First-principles data

optB88-vdW//rev-vdW-DF2 gives dissociation of adsorbed C2H6 into 2 adsorbed CH3 on Mo(110) (remark: the same calculation in rev-vdW-DF2 missed its lab check; only an estimate, as no saddle converged) an activation barrier from the adsorbed reactant of 1.35 eV and an energy of the transition state relative to the gas-phase reactant of 1.06 eV.
RPBE//rev-vdW-DF2 predicts that the reaction Ru(dmbd)(CO)3* → Ru(CH3C(CH)C(CH2)CH3)(CO)3* + H* on Ru(10-15) (dmbd: 2,3-dimethylbutadiene) (remark: it probably has a faster way to split) has an activation barrier from the adsorbed reactant of 1.46 eV and an energy of the transition state relative to the gas-phase reactant of 0.07 eV.